{"formula": "NbN (niobium mononitride)", "sg": "I4₁md", "case": "(110) slab, 7.1 Å slab", "xc": "HSE06@PBE", "electron affinity [eV]": 2.33}
{"formula": "LuOF (lutetium oxide fluoride)", "sg": "R3̄m", "case": "(0001) slab, 18.6 Å slab", "xc": "LAK", "electron affinity [eV]": 1.94}